First-principles data

formula	space group	system	functional	remark	result
ordered Mo₀.₂₅W₀.₇₅O₃	P4, No. 75	-	PBEsol	doubtful	conduction-band effective mass 0.24 m0
ordered Cd₀.₅Hg₀.₅Se₀.₅S₀.₂₅Te₀.₂₅	Pm, No. 6	-	LDA	-	shear modulus (VRH average) 14.60 GPa; aggregate Young's modulus Y (VRH) 40.19 GPa; largest normal-mode wavenumber at the simulation cell's Brillouin-zone center 257.4 cm^-1; Poisson's ratio from the Hill-averaged bulk and shear moduli 0.376; aggregate compressional wave velocity V_P 3.264 km s⁻¹; v_t (polycrystal) 1.455 km s⁻¹
B₂AsN	P-4m2, No. 115	biaxially strained by +1.5% in the (001) plane, cell otherwise fixed	rev-vdW-DF2	-	frequency of the lowest Γ-point optical mode (negative values denote imaginary frequencies) 304.9 cm^-1
MgRhPdZn intermetallic	F-43m, No. 216	-	PET-MAD-S 1.6 (machine-learned potential)	-	formation energy per atom -0.59 eV/atom